formula; system; theory; remark; result
initially clean diamond(100)-(2×1) with symmetric dimers after adsorption of 4.0 O atoms per nm²; surface unit cell of 1.01 nm²; r2SCAN+rVV10; "a rebuilt layer, which a real surface needn't reach; its electronic state is in doubt; r2SCAN+rVV10's magnetism here may be an artefact; this method missed its lab check on level shifts"; "VBM position of the slab on the absolute vacuum scale -7.03 eV; absolute conduction band edge energy of the slab (vacuum scale) -5.10 eV"
NH2/NH-terminated a-Si3N4 (4.3 NH2 nm⁻², 4.3 NH nm⁻²); etch step (*N)3Si(NH2) + H2O(g) → (*N)3Si(OH) + NH3(g) (H2O replacing NH2), four-coordinate Si site, Si-N = 1.72/1.75/1.77/1.77 Å in the initial state, 1.72 Å bond dissociates, 1.16 nm² periodic cell; r2SCAN+rVV10; "its edge-sharing tetrahedra may be unusually reactive; one patch of a glass that a learned potential made; one site of one small amorphous model; the surface is metastable, as it has a lower form"; "highest occupied energy level of the slab relative to vacuum after the reaction step and removal of any gaseous product -4.69 eV; lowest unoccupied eigenvalue of the reacted slab, referenced to the vacuum level, with no gas-phase products present -0.87 eV; post-reaction outward dipole of the simulation cell minus that of the pre-reaction surface (any gas-phase product excluded) -0.11 e Å"